Simulation summary

Compound, System, Functional, Remark, Result
one Fe atom on free-standing monolayer 1H-WS2 with two neighbouring S vacancies in the upper face, -, rev-vdW-DF2 on r²SCAN+rVV10 geometries, the same calculation in r2SCAN+rVV10 missed its lab check, "binding energy at the most stable site, relative to the free atom (positive = bound) 3.94 eV; saddle-point energy for permeation relative to the free atom -0.64 eV; ΔE_min (ref. adatom on pristine sheet) -1.99 eV; transition-state energy for passing through the sheet, relative to an adatom on the pristine sheet 1.31 eV"
amorphous indium gallium zinc oxide with an atomic ratio of In:Ga:Zn = 1:3:6, "In atom (with a share of the trapped electrons; neighbours O at 2.09, 2.20, 2.20 and 2.26 Å; nearest metal Zn at 2.61 Å; 4.48 Å from the defect) at interstitial H (charge -1; as a hydroxyl; nearest metals Zn at 2.4 Å, Zn at 2.4 Å, Zn at 2.6 Å, Ga at 2.7 Å and Ga at 2.8 Å)", r²SCAN, "not checked against measurements; a learned potential made the glass; metals trap two of the electrons, and in HSE06 such forms are almost never as stable as charge +1; includes a lasting rearrangement of the glass; without the cell's charged background, about 0.2 eV higher per unit of positive charge; with the core hole its sign may differ", initial-state In 1s core-level binding energy shift relative to the In average in the defect-free film 0.36 eV; initial-state indium 1s core-electron binding energy minus that of the same atom without the defect 0.41 eV
breakdown of Rh(PF₃)₃ already adsorbed on rhodium (111) into Rh(PF₃)₂* and PF₃*, -, rev-vdW-DF2, this method puts whole depositions too far uphill; a bond is so stretched that an adsorbate may be little more than its pieces, Δ_rE for separately adsorbed species -0.18 eV
borophosphosilicate glass with three B and two P to 14 Si (modelled as Si28B6P4O75), "one Xe atom, at one cell's bottleneck, in a ring of 7 Si, 1 B and 8 O atoms, centred 1.62 Å from the nearest atom of the undisturbed glass, closest contact Xe to B 2.68 Å", rev-vdW-DF2 on r²SCAN+rVV10 geometries, not checked against measurements; the glass is a bond-switching model, "gas permeation barrier, taken as the maximum insertion energy along the easiest path through the glass with respect to the free gas 2.99 eV; activation energy for diffusion, from the most stable site to the top of the easiest path through the glass 3.21 eV"
free-standing (100) film of 5 cation layers cut from body-centred tetragonal (P42/mnm) ZnO, "hkl relative to a 5.5 Å × 5.5 Å × 3.3 Å cell, unpassivated", LDA on r²SCAN+rVV10 geometries, not checked against measurements, "γ_surf (mean of both faces) 0.8 J/m^2; total energy minus that of bulk wurtzite (B4, P63mc) 247.4 meV per cation; energy of the crystal that it was cut from relative to the bulk wurtzite (P63mc) phase 73.0 meV per cation; abs. face-to-face vacuum-level offset 0.00 eV"
"H-saturated Si(100)-2×1 (two H per dimer, one on each Si)", "band of the N-C stretch of CH2 bonded to C and N (mixed with the N-C stretch of CH3 bonded to N; skeletal bend at Si bonded to N and three Si; one mode per cell) at the reacting site after the step Si-H* + Hf(NEtMe)4 → Si-NEtMe* + HfH(NEtMe)3, cell area 1.2 nm²", r²SCAN+rVV10, the product may have lower forms, average length of the bonds undergoing the stretching vibration 1.460 Å; Cartesian spring constant between the bonded atoms along the internuclear axis 18.3 eV/Å²; contribution of the assigned motion to the band 27 %
O_i in a TiN(111)/a-HfO₂/TiN(111) stack with 5.2 extra O atoms/nm², "N = 8.6×10¹³ cm⁻², 1.3 Å from the electrode's outermost plane at interface 2", LAK, one site in one model; the defect moves or rebonds away from this site; includes a wider rearrangement of the stack; not checked against measurements, "formation energy at the Fermi energy of the electrode, using the O₂ molecule as the chemical potential reference -6.76 eV"
gas-phase reaction Si(nPr)Cl3 → SiCl3 + nPr, -, PBE0-D3(BJ), -, Si-C bond length to the leaving ligand in the reactant 1.847 Å; total Wiberg-Mayer bond order to the leaving ligand 0.86; relaxed force constant (1/compliance constant) of the scissile bond 302 N/m; net charge on the dissociating ligand in the undissociated reactant from Bader analysis -0.62 e; non-ZPE-corrected dissociation energy to fragments in their unrelaxed geometries 412 kJ mol⁻¹
a-In-Zn-O (In:Zn = 2:1) containing an H_i defect, "average over samples, Fermi energy at the conduction band bottom, with respect to ½H₂", DD-PBE0, a learned potential made the glass; not checked against measurements, "lowest defect formation energy over all sites, charge state +1 -1.30 eV; lowest formation energy over sites at charge -1, considering only hydride configurations at -1 0.64 eV"
gaseous Sb(SiH3)3, name: tris(silyl)antimony, binary-encounter-Bethe (BEB) theory on Hartree-Fock orbitals with an ωB97M-V threshold, not checked against measurements, maximum total electron-impact ionization cross section 18.1 Å²; E(σ_max) for electron-impact ionization 56 eV
pristine AlN(101̄0), "surface N atom (bonded to H and 3 Al; level with the adsorbate-free surface's top heavy atom) beside reacted HCl (split into Cl (on Al) and H (on N)), 1.08 nm⁻² coverage", r²SCAN ΔSCF on r²SCAN+rVV10 geometries, "its lab check passed, but had no case like this; other products may be lower", N 1s XPS binding energy referred to the vacuum level of the surface before adsorption and calibrated to a single measured peak 402.25 eV; N 1s binding energy shift relative to the substrate peak 1.14 eV; initial-state contribution to the N 1s core-level shift relative to the substrate peak 0.39 eV; core-hole screening contribution to the N 1s BE shift relative to the substrate signal 0.75 eV
gaseous Co(CO)(NO)(PH3)⁻, "doublet, anion of: carbonyl(nitrosyl)(phosphine)cobalt", ωB97X-D3(BJ), -, Co partial atomic charge (Hirshfeld) -0.21 e; q_Hirshfeld(CO) -0.34 e; Hirshfeld charge on the nitrosyl ligand -0.42 e; Hirshfeld partial charge on the phosphine ligand -0.04 e; Hirshfeld N_α − N_β for the Co atom -0.76; Hirshfeld spin population on the carbonyl ligand 0.32
amorphous InGaZnO4 with 6.9 OH per nm², "F atom (bonded to In of the surface; F-surface In 2.09 Å) of reacted ClF3 (split into ClF2O (with O from the slab, on In) and F (on In)), coverage 0.86 per nm²", r²SCAN ΔSCF on r²SCAN+rVV10 geometries, "its lab check passed, but had no case like this; one small patch, and a learned potential made the glass; the surface is metastable, as it has a lower form; other products may be lower", F 1s XPS binding energy referred to the vacuum level of the surface before adsorption and calibrated to a single measured peak 687.77 eV
CN adsorbed on Al/Ni-terminated NiAl(110) precovered with 6.4 CN per nm², surface cell area 0.94 nm², RPBE//rev-vdW-DF2, "the same calculation in rev-vdW-DF2 missed its lab check on clean surfaces; the layer rearranges into a higher form than its reference, and a lower one may exist", "ΔE_f (vs. CH₄(g), NH₃(g), H₂(g)) 3.50 eV; coverage-induced change in adsorption energy from the clean surface (positive if weaker) 0.53 eV"
"Al- and Ta-codoped o-Hf₀.₅Zr₀.₅O₂ (Pca2₁), Al at 6.25% and Ta at 6.25% of the cation sublattice", "(001)-oriented film at -2% biaxial strain, single Hf₁₄Zr₁₄Al₂Ta₂O₆₄ special quasirandom structure", r²SCAN+rVV10, not checked against measurements, "ε_r^S (static, mean) 21.5; static dielectric constant perpendicular to the film plane at constant strain 23.5; orientationally averaged ε_∞ 4.89; long-axis (a) static dielectric constant, strain-clamped 18.8; b-axis static k value at fixed strain 22.3; κ along the polar axis c (static, fixed strain) 23.5"
CHCH(O)CHC on the (0001) surface of ruthenium, -, rev-vdW-DF2, this method missed its lab check, "ΔE_f (vs. CH₄(g), H₂O(g), H₂(g)) 4.15 eV"